Calculations on triclinic C20H32MnN6O12 (P-1) with r²SCAN+rVV10 yield a C 2p electron count per atom (filled states) of 2.5, an occupied C 2p band center relative to the valence band maximum of -6.65 eV, an O 2p electron count per atom (filled states) of 4.7 and an occupied O 2p band center relative to the valence band maximum of -5.13 eV.
With r²SCAN, we obtain for tetragonal Y3ScIn4 (P4/mmm) a ρλ figure of merit along the worst transport axis of 35.2 ×10⁻¹⁶ Ω m².